DFT results

crystal  space group  system  method  result
MgHg$_{2}$S$_{3}$  No. 36  -  PET-OMAD-S (machine-learned potential)  G$_{Hill}$ 14.93 GPa; Hill-averaged Young's modulus 41.18 GPa; Poisson's ratio ν$_{H}$ in the Hill approximation 0.379; polycrystalline longitudinal sound velocity 3.593 km/s; polycrystalline transverse sound velocity 1.584 km/s; Debye temperature derived from elastic moduli 183.9 K
Hf$_{5}$ZrC  No. 8  -  r2SCAN meta-GGA  density 11.61 g/cm^3; average nearest-neighbour interatomic distance 2.261 Å; length of lattice vector a 5.636 Å; b-axis length 9.693 Å; c 5.212 Å; β angle of the conventional unit cell 90.18 °
AcKSe$_{2}$  No. 166  -  r2SCAN meta-GGA  minimum optical phonon frequency ω$_{min}$ at the Γ point (imaginary modes negative) 85.19 cm^-1; ε$_{∞}$ (isotropic average) 4.489; long-wavelength index of refraction (isotropic average) 2.119; linear birefringence (e-ray index minus o-ray index) -0.238
Ag$_{2}$SiS$_{3}$  No. 36  -  MACE-MPA-0 (machine-learned potential)  incompressibility 50 GPa
La$_{2}$Rh$_{3}$Ge  No. 166  under biaxial strain of -4.5% in the (0001) plane, other dimensions fixed  optB88-vdW  computed energy gap 0.00 eV
TiMnIrSn  No. 216  -  r2SCAN meta-GGA  computed energy gap 0.52 eV
Ti$_{3}$VC$_{2}$Ga$_{2}$  No. 156  -  r2SCAN meta-GGA  intrinsic resistivity at 300 K 32.0 μΩ-cm
Na4AuIBrCl  P2/m  -1.6% uniaxial strain along [001]  DFT-LDA  elastic strain energy 0.483 meV per atom; stress along the uniaxial loading direction (positive for tension) -0.394 GPa